Relaxed structures from a DFT study of the gas-phase ligand exchange Cu(acac)2 + SiCl4 → Cu(acac)Cl + SiCl3OC(CH3)(CHC(CH3)(O)); acac: acetylacetonate

They can include metastable forms and fragments. Learned potentials proposed many of the starting structures.

The products' complex (10 C, 4 Cl, 1 Cu, 14 H, 4 O and 1 Si atoms, doublet), relaxed in ωB97X-D3(BJ):
34
pbc="F F F"
Cu -0.008 -1.897 -0.768
C 3.371 -1.216 2.799
H 3.187 -1.258 3.881
H 4.42 -0.97 2.589
H 3.145 -2.206 2.37
C 2.434 -0.243 2.163
O 1.247 -0.234 2.61
C 2.837 0.597 1.1
H 3.854 0.539 0.718
C 1.918 1.409 0.488
C 2.227 2.233 -0.718
H 1.854 3.258 -0.574
H 1.685 1.789 -1.567
H 3.302 2.245 -0.937
O 0.668 1.514 0.889
C -1.342 1.799 -2.133
H -1.002 2.375 -1.259
H -2.331 2.16 -2.439
H -0.621 1.949 -2.951
C -1.36 0.343 -1.749
O -0.215 -0.151 -1.467
C -2.576 -0.359 -1.726
H -3.483 0.193 -1.971
C -2.702 -1.721 -1.423
C -4.054 -2.382 -1.452
H -4.303 -2.711 -0.431
H -4.84 -1.709 -1.818
H -4.006 -3.281 -2.085
O -1.734 -2.495 -1.107
Cl 2.005 -2.459 -0.307
Si -0.238 0.727 2.096
Cl -1.114 -1.139 1.739
Cl -0.26 1.519 3.997
Cl -1.965 1.783 1.443

The reactants' complex (10 C, 4 Cl, 1 Cu, 14 H, 4 O and 1 Si atoms, doublet), relaxed in ωB97X-D3(BJ):
34
pbc="F F F"
Cu -0.621 0.135 0.147
C -2.279 -3.522 1.447
H -3.345 -3.263 1.354
H -2.002 -4.089 0.545
H -2.129 -4.148 2.336
C -1.47 -2.247 1.492
O -1.606 -1.489 0.482
C -0.648 -1.985 2.603
H -0.61 -2.725 3.402
C 0.086 -0.797 2.76
C 0.907 -0.584 4.01
H 0.8 -1.404 4.732
H 0.608 0.366 4.478
H 1.965 -0.486 3.721
O 0.132 0.155 1.921
C -1.985 0.789 -3.796
H -3.059 0.697 -3.57
H -1.658 -0.173 -4.22
H -1.83 1.587 -4.534
C -1.233 1.034 -2.509
O -1.401 0.149 -1.613
C -0.42 2.174 -2.385
H -0.362 2.862 -3.229
C 0.336 2.461 -1.238
C 1.212 3.69 -1.203
H 0.914 4.317 -0.349
H 1.155 4.277 -2.129
H 2.253 3.375 -1.029
O 0.369 1.752 -0.183
Cl 2.867 0.503 -2.361
Si 3.18 -0.568 -0.681
Cl 1.624 -1.827 -0.398
Cl 3.388 0.65 0.903
Cl 4.862 -1.666 -0.907

An intermediate (10 C, 4 Cl, 1 Cu, 14 H, 4 O and 1 Si atoms, doublet), relaxed in ωB97X-D3(BJ):
34
pbc="F F F"
Cu -1.089 0.906 0.061
C 1.228 1.21 3.684
H 2.326 1.146 3.643
H 0.905 2.247 3.834
H 0.891 0.593 4.534
C 0.615 0.645 2.435
O -0.286 1.279 1.873
C 1.135 -0.633 1.94
H 2.175 -0.868 2.171
C 0.426 -1.529 1.219
C 1.004 -2.733 0.553
H 2.073 -2.842 0.776
H 0.87 -2.617 -0.535
H 0.459 -3.635 0.866
O -0.901 -1.334 0.983
C 2.486 1.292 -2.126
H 3.008 0.462 -1.626
H 2.85 2.228 -1.675
H 2.726 1.285 -3.197
C 1.005 1.168 -1.865
O 0.683 1.136 -0.631
C 0.107 1.107 -2.938
H 0.509 1.147 -3.95
C -1.29 1.03 -2.78
C -2.182 1.018 -3.996
H -2.8 0.108 -3.974
H -1.615 1.06 -4.935
H -2.869 1.877 -3.941
O -1.901 0.97 -1.668
Cl -3.077 0.388 1.024
Si -2.153 -1.626 2.078
Cl -1.274 -3.352 2.952
Cl -3.822 -2.568 1.379
Cl -2.223 -0.566 3.834
